Relaxed structures from a DFT study of the reaction OH* + phenol → OPh* + H2O (surface group's replacement) on hydroxylated wurtzite ZnO(0001), with 5.6 bridging OH per nm²

They can include metastable forms and reference structures, such as a clean host or a free molecule. Learned potentials proposed many of the starting structures, and made any amorphous part.

A slab (C6H16O54Zn48), relaxed in r2SCAN+rVV10 with the first 54 atoms held:
124
Lattice="11.174 0 0 -5.587 9.677 0 0 0 30" pbc="T T F"
H 0.863 1.576 6
H 6.45 1.576 6
H 0.863 4.802 6
H 6.45 4.802 6
H 0.863 8.027 6
H 6.45 8.027 6
O 0.86 1.577 6.964
O 6.447 1.577 6.964
O 3.672 3.197 6.997
O 9.259 3.197 6.997
O 0.86 4.803 6.964
O 6.447 4.803 6.964
O -1.915 6.423 6.997
O 3.672 6.423 6.997
O 0.86 8.028 6.964
O 6.447 8.029 6.964
O -1.915 9.648 6.997
O 3.672 9.648 6.997
Zn 4.475 1.585 7.592
Zn 10.062 1.585 7.592
Zn 1.898 3.19 7.626
Zn 7.486 3.19 7.626
Zn -1.112 4.81 7.592
Zn 4.475 4.81 7.592
Zn -3.688 6.416 7.626
Zn 1.898 6.416 7.626
Zn -1.112 8.036 7.592
Zn 4.475 8.036 7.592
Zn -3.688 9.642 7.626
Zn 1.898 9.642 7.626
O 4.606 1.587 9.586
O 10.193 1.587 9.586
O 1.752 3.179 9.559
O 7.339 3.179 9.559
O -0.981 4.812 9.586
O 4.606 4.812 9.586
O 1.752 6.405 9.559
O 7.339 6.405 9.559
O -0.981 8.038 9.586
O 4.606 8.038 9.586
O -3.836 9.63 9.559
O 1.752 9.63 9.559
Zn 3.638 3.2 10.166
Zn 9.225 3.2 10.166
Zn -1.949 6.425 10.166
Zn 3.638 6.425 10.166
Zn -1.949 9.651 10.166
Zn 3.638 9.651 10.166
Zn 0.864 1.565 10.272
Zn 6.451 1.565 10.272
Zn 0.864 4.791 10.272
Zn 6.451 4.79 10.272
Zn 0.864 8.016 10.272
Zn 6.451 8.016 10.272
O 3.591 3.191 12.126
O 9.17 3.195 12.126
O -2.012 6.421 12.123
O 3.575 6.42 12.133
O -2.006 9.648 12.123
O 3.588 9.65 12.128
O 0.886 1.565 12.228
O 6.477 1.58 12.228
O 0.893 4.799 12.234
O 6.468 4.797 12.23
O 0.893 8.026 12.233
O 6.467 8.027 12.229
Zn 4.562 1.576 12.683
Zn 10.145 1.587 12.686
Zn -1.031 4.81 12.664
Zn 4.554 4.809 12.685
Zn -1.03 8.034 12.662
Zn 4.552 8.034 12.686
Zn 1.788 3.173 12.939
Zn 7.357 6.412 12.949
Zn 7.371 3.191 12.964
Zn 1.777 6.414 12.969
Zn -3.803 9.632 12.961
Zn 1.786 9.647 12.95
O 4.547 1.566 14.609
O 10.13 1.609 14.614
O -1.046 4.833 14.589
O 4.517 4.811 14.613
O -1.052 8.028 14.583
O 4.516 8.039 14.614
O 1.814 3.153 14.944
O 7.396 3.203 14.968
O 1.768 6.408 15.005
O 7.358 6.413 14.953
O -3.781 9.623 14.964
O 1.809 9.66 14.955
Zn 3.727 3.179 15.308
Zn 9.311 3.224 15.324
Zn -1.905 6.43 15.277
Zn 3.703 6.424 15.327
Zn -1.866 9.633 15.322
Zn 3.722 9.669 15.313
Zn 0.695 4.759 15.505
Zn 0.674 8.063 15.539
Zn 0.689 1.565 15.569
Zn 6.275 1.585 15.579
Zn 6.253 4.804 15.577
Zn 6.253 8.029 15.579
O 5.293 3.189 16.692
O -0.285 3.283 16.686
O 5.269 6.43 16.706
O -0.456 6.498 16.748
O -0.293 9.613 16.688
O 5.291 9.675 16.692
H 10.763 0.033 17.645
H 5.165 3.175 17.644
H -0.419 3.423 17.628
H -0.412 9.494 17.636
H 5.139 6.45 17.658
H -2.7 5.838 17.938
C -0.658 6.502 18.062
H 1.329 7.171 18.521
C -1.896 6.128 18.612
C 0.369 6.883 18.942
C -2.092 6.136 19.987
C 0.161 6.89 20.313
H -3.055 5.843 20.389
C -1.068 6.516 20.849
H 0.97 7.189 20.972
H -1.226 6.525 21.92

A slab (C6H16O54Zn48), relaxed in r2SCAN+rVV10 with the first 54 atoms held:
124
Lattice="11.174 0 0 -5.587 9.677 0 0 0 30" pbc="T T F"
H 0.863 1.576 6
H 6.45 1.576 6
H 0.863 4.802 6
H 6.45 4.801 6
H 0.863 8.027 6
H 6.45 8.027 6
O 0.86 1.577 6.964
O 6.447 1.577 6.964
O 3.672 3.197 6.997
O 9.259 3.197 6.997
O 0.86 4.803 6.964
O 6.447 4.803 6.964
O -1.915 6.423 6.997
O 3.672 6.423 6.997
O 0.86 8.028 6.964
O 6.447 8.029 6.964
O -1.915 9.648 6.997
O 3.672 9.649 6.997
Zn 4.475 1.585 7.592
Zn 10.062 1.585 7.592
Zn 1.898 3.19 7.625
Zn 7.486 3.19 7.625
Zn -1.112 4.81 7.592
Zn 4.475 4.81 7.592
Zn -3.689 6.416 7.625
Zn 1.899 6.416 7.625
Zn -1.112 8.036 7.592
Zn 4.475 8.036 7.592
Zn -3.689 9.642 7.625
Zn 1.898 9.642 7.625
O 4.606 1.587 9.586
O 10.193 1.587 9.586
O 1.751 3.179 9.559
O 7.339 3.179 9.559
O -0.981 4.812 9.586
O 4.606 4.812 9.586
O 1.752 6.405 9.559
O 7.339 6.405 9.559
O -0.981 8.038 9.586
O 4.606 8.038 9.586
O -3.836 9.63 9.559
O 1.751 9.63 9.559
Zn 3.638 3.2 10.166
Zn 9.225 3.2 10.166
Zn -1.949 6.425 10.166
Zn 3.638 6.425 10.166
Zn -1.949 9.651 10.166
Zn 3.638 9.651 10.166
Zn 0.864 1.565 10.272
Zn 6.451 1.565 10.272
Zn 0.864 4.791 10.272
Zn 6.451 4.79 10.272
Zn 0.864 8.016 10.272
Zn 6.451 8.016 10.272
O 3.591 3.194 12.111
O 9.171 3.21 12.141
O 3.595 6.424 12.117
O -1.992 9.631 12.129
O 3.58 9.666 12.127
O 0.882 1.542 12.225
O 6.485 1.587 12.222
O 0.881 4.771 12.233
O 6.463 4.769 12.216
O -1.993 6.448 12.167
O 0.898 8.028 12.249
O 6.443 8.047 12.218
Zn 4.568 1.581 12.671
Zn 10.144 1.591 12.701
Zn -1.028 4.806 12.687
Zn 4.55 4.805 12.69
Zn 4.532 8.049 12.704
Zn -1.001 8.072 12.741
Zn 1.801 3.14 12.915
Zn 1.8 6.387 12.918
Zn 7.298 6.411 12.867
Zn 7.367 3.182 13.002
Zn -3.786 9.624 12.975
Zn 1.789 9.67 12.964
O 4.536 1.594 14.568
O 10.132 1.638 14.629
O 4.514 4.824 14.602
O 4.461 8.065 14.624
O -1.025 4.896 14.656
O -0.976 8.048 14.727
O 1.827 3.084 14.912
O 1.801 6.303 14.917
O 7.298 6.419 14.861
O 7.381 0.016 14.973
O 7.406 3.214 14.999
Zn -2.004 6.488 14.98
O -3.75 9.586 14.962
Zn 3.736 3.192 15.312
Zn 9.295 0.024 15.357
Zn -1.86 3.246 15.361
Zn 0.778 4.683 15.426
Zn 3.722 6.422 15.379
Zn 0.86 8.012 15.446
Zn 3.738 0.025 15.45
Zn 0.708 1.527 15.562
Zn 6.238 4.819 15.605
Zn 6.223 8.044 15.577
Zn 6.205 1.605 15.658
O 10.89 0.041 16.682
O -0.253 3.343 16.682
O 5.258 3.289 16.685
O 5.345 6.473 16.666
O 5.023 0.42 16.896
O 0.635 7.51 17.319
H -0.215 9.305 17.335
H 5.126 3.111 17.62
H -0.349 3.437 17.633
H 5.13 6.503 17.608
H 5.172 9.646 17.631
H 1.521 5.137 17.973
C 1.731 7.278 18.013
C 2.139 5.961 18.322
H 2.229 9.352 18.283
C 2.536 8.333 18.501
C 3.258 5.718 19.106
H 3.529 4.694 19.343
C 3.65 8.077 19.288
C 4.026 6.771 19.6
H 4.225 8.909 19.686
H 4.885 6.579 20.231
